Formula  Case  Theory  Remark  Result
amorphous SiO₂ with a surface Si-CH₃ density of 4.1 nm⁻²  etch step (*O)2Si(CH3)2 + H2O(g) → (*O)Si(CH3)2(OH) + *OH (H2O breaking the Si-O back bond), at the silicon atom that originally has 1.64 and 1.65 Å Si-O bonds and 1.84 and 1.85 Å Si-C bonds, losing the 1.64 Å bond, 1.45 nm² per cell  HSE06-D3(BJ)//r²SCAN+rVV10 with a ωB97M-V cluster correction  r2SCAN+rVV10 missed its lab check on barriers; a higher saddle may lie on the way; may include the release of crowding strain; one patch of a glass that a learned potential made; one site of one small amorphous model  activation barrier (from the adsorbed state) 1.60 eV; transition-state energy (relative to the separated reactants) 1.20 eV; reverse barrier 1.52 eV
otherwise clean Si(001)-(2×1) with a Ge top layer  reaction H* + H* → H2(g) (recombinative desorption) at neighbouring atoms of two dimers in one row (Ge-H and Ge-H), 2.36 nm² surface cell  RPBE//r²SCAN+rVV10  r2SCAN+rVV10 missed its lab check on barriers; a state with two lone dangling bonds may have a lower, spin-polarized form  activation barrier (from the start of the path) 1.32 eV; reverse barrier (from the adsorbed products) 0.77 eV
clean silicon (001) 2×1 surface under an equibiaxial in-plane strain of +1.5%  reaction Al (adatom) + Si (top layer) → Al (top layer) + Si (adatom) (an adatom's exchange into the top layer), 2.44 nm² surface cell  HSE06-D3(BJ)//r²SCAN+rVV10  not checked against measurements; a bare dimer is flat rather than buckled in some state; a higher saddle may lie on the way; its electronic state is in doubt; on this stretched face a flat dimer may be lower  activation barrier 1.04 eV; reverse barrier 0.77 eV
bare TiN(100)  reaction MoCl5 → MoCl4* + Cl* at a full inhibitor layer of butylamine (bound by BuNH2 → C4H10N* + ½ H2; 5.6 per nm²), 1.78 nm² cell  r²SCAN+rVV10  not checked against measurements; from a constrained structure, not a true saddle; the adsorbed precursor is ionized, so this holds only at about one per cell  activation barrier (from the adsorbed state) 0.09 eV
H-covered Si(001)-2×1 with rebonded SB steps  reaction Ge2H6(g) + H* → GeH3* + GeH4(g) (exchange with a surface group; the molecule's Ge atom gives one of its own H atoms to the leaving group, and takes the surface's) at a surface Si atom that is rebonded to a step, 4.73 nm² cell  HSE06-D3(BJ)//r²SCAN+rVV10  not checked against measurements; the saddle covers only part of the step  activation barrier (from the adsorbed state) 1.59 eV; transition-state energy (relative to the separated reactants) 1.07 eV; reverse barrier (from the adsorbed products) 1.63 eV; overall barrier (largest rise from any state to a later one, desorption included) 1.59 eV
fluorinated monoclinic HfO2(-111), with 18.3 F per nm²  ligand transfer F* + NbCl5 → Cl* + NbFCl4, which hands Cl to a top Hf atom (originally bonded to 5 F and 3 O), 1.31 nm² cell  RPBE//r²SCAN+rVV10  r2SCAN+rVV10 missed its lab check on barriers; a higher saddle may lie on the way; the starting site has a lower form; the surface is metastable, as it has a lower form; this method's largest rise lies between other states  activation barrier (from the adsorbed state) 0.90 eV; transition-state energy (relative to the separated reactants) 1.88 eV; reverse barrier (from the adsorbed products) 1.64 eV
otherwise H-passivated Ge(001)-2×1 surface  reaction SiH3* + H* → SiH2* + H2(g) (elimination from an adsorbed fragment; the group's H leaves with the other site's H) at the two atoms of one dimer (Ge-SiH3 and Ge-H), 2.56 nm² surface cell  RPBE//r²SCAN+rVV10  not checked against measurements; a spin crossing wasn't calculated  activation barrier 2.14 eV; overall barrier (largest rise from any state to a later one, desorption included) 2.14 eV
amorphous Al2O3 with 7.2 OH per nm²  reaction HfCp2Me2 → Hf(C5H5)2Me* + Me* (HfCp2Me2 = bis(cyclopentadienyl)dimethylhafnium), 1.11 nm² cell  HSE06-D3(BJ)//r²SCAN+rVV10  r2SCAN+rVV10 missed its lab check on barriers; includes a surface proton's move; one patch of a glass that a learned potential made; other bonds change too; the slab has a lower form  activation barrier (from the adsorbed state) 1.19 eV
amorphous TiO₂ with 4.1 OH/nm²  reaction O-H* + HfCp2Me2 → O-Hf(C5H5)2Me* + CH4 (HfCp2Me2 = bis(cyclopentadienyl)dimethylhafnium), 1.46 nm² supercell  optB88-vdW//r²SCAN+rVV10  r2SCAN+rVV10 missed its lab check on barriers; one patch of a glass that a learned potential made  activation barrier (from the adsorbed state) 0.29 eV; transition-state energy (relative to the separated reactants) -0.96 eV
bare Pt(111)  reaction HfCp2Me2 → Hf(C5H5)Me2* + C5H5* (HfCp2Me2 = bis(cyclopentadienyl)dimethylhafnium), 1.07 nm² cell  rev-vdW-DF2//r²SCAN+rVV10  r2SCAN+rVV10 missed its lab check on barriers; a higher saddle may lie on the way; a lower, reacted state exists; its electronic state is in doubt  activation barrier (from the adsorbed state) 0.11 eV
amorphous Si₂N₂O surface terminated with 1.7 NH₂, 3.4 OH and 3.4 NH groups per nm²  reaction N-H* + Ru(EtCp)2 → N-Ru(EtCp)* + EtCpH (Ru(EtCp)2 = bis(ethylcyclopentadienyl)ruthenium), 1.18 nm² supercell  optB88-vdW//r²SCAN+rVV10  r2SCAN+rVV10 missed its lab check on barriers; its edge-sharing tetrahedra may be unusually reactive; one patch of a glass that a learned potential made; the slab has a lower form  activation barrier (from the adsorbed state) 2.11 eV; transition-state energy (relative to the separated reactants) 0.97 eV
stepped (0001) surface of 4H-SiC (bilayer step height), all other surface sites capped by H  reaction PH3(g) → PH2* + H* (dissociative adsorption) at two neighbouring atoms of a step's edge (bare C and bare C), 2.62 nm² surface cell  rev-vdW-DF2//r²SCAN+rVV10  r2SCAN+rVV10 missed its lab check on barriers; a spin crossing wasn't calculated  activation barrier (from the adsorbed state) 0.06 eV; transition-state energy (relative to the separated reactants) -1.50 eV; reverse barrier 2.05 eV
bare Cu(110) slab  reaction H2 → H* + H*, 1.08 nm² supercell  optB88-vdW//r²SCAN+rVV10  r2SCAN+rVV10 missed its lab check on barriers  activation barrier (from the adsorbed state) 0.57 eV; transition-state energy (relative to the separated reactants) 0.59 eV
bare Mo(110) slab  reaction AlEt3 → AlEt2* + Et* (AlEt3 = triethylaluminium), 1.12 nm² supercell  optB88-vdW//r²SCAN+rVV10  r2SCAN+rVV10 missed its lab check on barriers  activation barrier (from the adsorbed state) 0.12 eV; transition-state energy (relative to the separated reactants) -2.07 eV
(2×2) N-adatom reconstruction of GaN(0001) (otherwise H-covered)  reaction NH2* + H* → NH3(g) (recombinative desorption) at an adatom and the nearest rest atom (N-H and Ga-NH2), 1.05 nm² surface cell  RPBE//r²SCAN+rVV10  r2SCAN+rVV10 missed its lab check on barriers  activation barrier 1.71 eV; reverse barrier (from the adsorbed products) 0.22 eV; overall barrier (largest rise from any state to a later one, desorption included) 2.40 eV
F/NH-terminated β-Si₃N₄(0001) (6.0 F/nm², 6.0 NH/nm²)  etch step (*N)2SiF2 + HF(g) → (*N)SiF3 + *NH (HF breaking the Si-N back bond; once the site has reacted with 1 HF; the site also has a dative bond to *NH2), 1.50 nm² surface cell  rev-vdW-DF2//r²SCAN+rVV10  r2SCAN+rVV10 missed its lab check on barriers; a lower adsorbed state, with the proton already passed, may exist  activation barrier (from the adsorbed state) 0.94 eV
AlN(0001), with NH2 on three in four of the top Al atoms and NH3 on the rest, carrying the product of Ru(tmm)(CO)3 → Ru(tmm)(CO)2* + CO  reaction Ru(tmm)(CO)2* + H2 → Ru(tmm)(CO)(H2)* + CO, 1.00 nm² supercell  rev-vdW-DF2//r²SCAN+rVV10  not checked against measurements; the adsorbed and transition states count from slightly different forms of the surface; the polar slab has an unscreened field; the precursor's own reaction is doubtful; the reference surface relaxed to a lower form  activation barrier (from the adsorbed state) 2.14 eV
InN (0001) surface, 2×2, In adatoms, otherwise adsorbate-free  reaction SiH4(g) → SiH3* + H* (dissociative adsorption; SiH3 goes to the In adatom and H to the In rest atom) at an adatom and the nearest rest atom (bare In and bare In), 1.30 nm² surface cell  r²SCAN+rVV10  this method missed its lab check on barriers; other bonds change too  activation barrier (from the adsorbed state) 0.21 eV; transition-state energy (relative to the separated reactants) -0.22 eV; reverse barrier 0.51 eV; overall barrier (largest rise from any state to a later one) 0.21 eV
hydroxylated hexagonal La2O3(0001), with 10.0 OH per nm²  reaction O-H* + AlMe2Cl → O-AlMeCl* + CH4 (first ligand exchange), 1.20 nm² cell  RPBE//r²SCAN+rVV10  r2SCAN+rVV10 missed its lab check on barriers; a higher saddle may lie on the way; a lower path may exist  activation barrier (from the adsorbed state) 1.09 eV; transition-state energy (relative to the separated reactants) -0.46 eV; reverse barrier (from the adsorbed products) 2.18 eV
hydroxylated m-ZrO₂(1̄11) with 4.5 bridging OH/nm²  reaction O-H* + Ru(tmm)(CO)3 → O-Ru(CO)3(tmm·H)* (Ru(tmm)(CO)3 = tricarbonyl(trimethylenemethane)ruthenium), 1.33 nm² supercell  HSE06-D3(BJ)//r²SCAN+rVV10  r2SCAN+rVV10 missed its lab check on barriers; a lower path may exist  activation barrier (from the adsorbed state) 1.07 eV; transition-state energy (relative to the separated reactants) 0.19 eV
amorphous MoO₃, OH coverage 4.1 nm⁻² (native MoOx model)  reaction butanal → C4H7O* + H* (by C-H scission), 1.46 nm² supercell  optB88-vdW//r²SCAN+rVV10  r2SCAN+rVV10 missed its lab check on barriers; from a constrained structure, not a true saddle; its electronic state is in doubt; one patch of a glass that a learned potential made  activation barrier (from the adsorbed state) 2.21 eV; transition-state energy (relative to the separated reactants) 1.05 eV